DFT results

compound  system  method  remark  result
aqueous half-reaction [Cu(C2H7NO)(H2O)4]²⁺ + e⁻ ⇌ [Cu(C2H7NO)(H2O)]⁺ + 3 H2O  ligand, in any protonation state: ethanolamine  PBE0-D3(BJ)/SMD//B3LYP-D4 with 12 explicit outer waters  the method's mean absolute error on like measurements is 0.19 V  standard reduction potential vs SHE 0.10 V
As dangling bond with mixed Al/Ga/In back bonds (one of each) near the As-terminated In$_{0.5}$Ga$_{0.5}$As(001)/Al$_{2}$O$_{3}$ interface  1.0 Å into the In0.5Ga0.5As from interface 2, the lower As-terminated (001) face of In0.5Ga0.5As against Al2O3, total charge 0, reaction: As-H + HF → As-F + H2  r²SCAN+rVV10  one path at one site in one model; an end point may not be fully relaxed; more than one step, with one saddle converged; not checked against measurements  reverse barrier 0.09 eV
bare W(110)  reaction HfCp(OMe)3 → Hf(C5H5)(OMe)2* + OMe* (HfCp(OMe)3 = (cyclopentadienyl)trimethoxohafnium), 1.13 nm² cell  optB88-vdW//r²SCAN+rVV10  not checked against measurements  reaction energy (from the separated reactants to the adsorbed products) -3.42 eV
polar orthorhombic (Pca21) HfO2 with La on 18.8% of the cation sites and compensating vacancies on 4.69% of the O sites  stress-free, one quasi-random Hf26La6O61 cell, single domain, axis 1 the long one and 3 along the polarization as counted from fluorite  DFT (r2SCAN)  not checked against measurements; the polar phase is strongly distorted  elastic constant C44 76 GPa; elastic constant C55 66 GPa; elastic constant C66 67 GPa
the reaction Ir(Me-amd)(CO)2(g) + SiH3CH3(g) → IrSi(s) + 3/2 CH3CHNCH3(g) + 1/2 CH2NH(g) + 2 CO(g) + 3/2 H2(g)  Me-amd: N,N'-dimethylacetamidinate  RPBE//rev-vdW-DF2  this method missed its lab check, putting depositions too far uphill  electronic reaction energy 1.03 eV; reaction free energy with each gas at 1 bar (200 °C) -1.39 eV; reaction free energy with each gas at 1 bar (300 °C) -1.84 eV; reaction free energy with each gas at 1 bar (400 °C) -2.28 eV
(110)-oriented rutile TiO$_{2}$ with a bare surface  reaction Ti(acac)4* + 4 H* (on O) → Ti vacancy holding 4 H + Ti(acac)4(g) at a top Ti atom (originally bonded to 5 O), 1.15 nm² supercell  r²SCAN+rVV10  not checked against measurements; a state may be metastable; crowded by its periodic images; sensitive to the slab's thickness  desorption energy of the etch product 3.00 eV
gaseous Bi(OMe)2  name: dimethoxobismuth  CCSD(T)//ωB97X-D3(BJ)  not checked against measurements  vertical ionization energy 7.51 eV; adiabatic ionization energy 7.08 eV; vertical electron affinity 1.21 eV; adiabatic electron affinity 1.53 eV; anion vertical detachment energy 1.58 eV
Ti(NH)Cl$_{3}$* → TiCl$_{3}$* + NH* on N/Ti-terminated TiN(100)  -  harmonic transition-state theory on RPBE//rev-vdW-DF2  -  log10 of the forward rate constant in s⁻¹ (200 °C) -13.5; log10 of the forward rate constant in s⁻¹ (300 °C) -8.9; log10 of the forward rate constant in s⁻¹ (400 °C) -5.7; log10 of the backward rate constant in s⁻¹ (300 °C, per site at unit coverages) 4.5